r2SCAN predicts that BaInIrO6 (barium indium iridium oxide) (P312, #149) has a Bader volume averaged over Ba sites of 26.2 Å3, a Bader volume averaged over In sites of 12.2 Å3, a Bader volume averaged over Ir sites of 10.2 Å3 and a Bader volume averaged over O sites of 15.8 Å3.